Computed values

## In<sub>3</sub>Sb (#221), V<sub>Sb</sub>[0] defect, calculated in a cell of 32 atoms
DFT (LDA) results
DOS near E<sub>F</sub> (about ±0.4 eV): 0.484 states/eV per atom

## Pr<sub>2</sub>SnGe<sub>2</sub> (#127)
DFT-r2SCAN results
remark: doubtful
DOS near E<sub>F</sub> (about ±0.4 eV): 1.245 states/eV per atom

## WC-type MoC
DFT-PBE results
DOS near E<sub>F</sub> (about ±0.4 eV): 0.229 states/eV per atom

## Pb<sub>3</sub>Si<sub>5</sub> (#25), P<sub>Si</sub> defect (site 2 of 5), 1/20 substitution
DFT-PBE results
DOS near E<sub>F</sub> (about ±0.4 eV): 0.336 states/eV per atom

## NbWSe4 (P-6m2), neutral Se-on-W antisite, under -2.4% of biaxial strain in the (0001) plane, 24-atom cell
DFT-PBE results
DOS near E<sub>F</sub> (about ±0.4 eV): 0.575 states/eV per atom

## Nb2Si3C5 (Imm2), B substituting for C (site 3 of 3), 20% B
DFT (LDA) results
DOS near E<sub>F</sub> (about ±0.4 eV): 0.352 states/eV per atom

## Ti<sub>2</sub>CN (#166)
WC results
DOS near E<sub>F</sub> (about ±0.4 eV): 0.337 states/eV per atom

## WMoSi2C4 (P3m1)
r2SCAN+SOC results
DOS near E<sub>F</sub> (about ±0.4 eV): 0.398 states/eV per atom

## LuGa3 (Pm-3m)
DFT (LDA) results
remark: doubtful
DOS near E<sub>F</sub> (about ±0.4 eV): 0.330 states/eV per atom

## HfZrTi2Si8 (C2), Al substituting for Si (site 4 of 6), 1 in 24
DFT-PBEsol results
remark: doubtful: it relaxed to a cell whose proportions differ from the given one's by over 8%
DOS near E<sub>F</sub> (about ±0.4 eV): 0.264 states/eV per atom

## InVP2I2 (P-6m2, no. 187), iodine-site selenium, on 1 of 8 sublattice sites
PBE+D3(BJ) results
DOS near E<sub>F</sub> (about ±0.4 eV): 0.534 states/eV per atom

## AlB<sub>2</sub>As<sub>2</sub>P (#156)
rSCAN results
DOS near E<sub>F</sub> (about ±0.4 eV): 0.087 states/eV per atom

## Nb2WCN2 (No. 156)
DFT-PBEsol results
DOS near E<sub>F</sub> (about ±0.4 eV): 0.177 states/eV per atom

## Ti<sub>6</sub>CN<sub>5</sub> (#10)
DFT-PBEsol results
DOS near E<sub>F</sub> (about ±0.4 eV): 0.376 states/eV per atom

## Ga<sub>4</sub>N<sub>3</sub>As (#8)
LAK results
DOS near E<sub>F</sub> (about ±0.4 eV): 0.049 states/eV per atom

## ScTaC<sub>2</sub> (#166), C<sub>i</sub>[0] defect, calculated in a cell of 28 atoms
PW91 results
DOS near E<sub>F</sub> (about ±0.4 eV): 0.199 states/eV per atom